Calculated properties

r²SCAN ΔSCF on r²SCAN+rVV10 geometries gives a C atom (in C9H24HfN3; bonded to 2 H, N and C; one of 3 alike) of reacted Hf(NEtMe)4 (split into C9H24HfN3 (on Mo and O) and C3H8N (on Mo)) on Mo(110), with half a layer of O in threefold hollows (2×1) (coverage 0.55 per nm²) (remark: not checked against measurements; other products may be lower) an initial-state part of the C 1s shift (relative to C bonded to 2 H, N and C in gaseous Hf(NEtMe)4, after adding the adsorbate-free surface's work function) of 1.42 eV.